Calculations on AlCoGa [Cc, #9] with DFT-r2SCAN yield a highest magnetic moment on any atom of 0.41 μ_B and a Fermi-level spin polarization magnitude of 0.00 %.

With HSE06+D3, we obtain for S2SeTi2 [C2/c, #15] a highest magnetic moment on any atom of 0.79 μ_B and a volume magnetization μ_0M of 0.06 T.

Calculations on FK3O8Ta2Tc [Cmmm, #65] with DFT-r2SCAN yield a highest magnetic moment on any atom of 1.29 μ_B, a volume magnetization μ_0M of 0.00 T and an E(lowest non-FM order) − E(FM) of -439 meV per magnetic atom.

Calculations on CoZn [P-6m2] with DFT-r2SCAN yield a highest magnetic moment on any atom of 1.90 μ_B, a volume magnetization μ_0M of 0.86 T, a Fermi-level spin polarization magnitude of 56 % and an E(lowest non-FM order) − E(FM) of 12.7 meV per magnetic atom.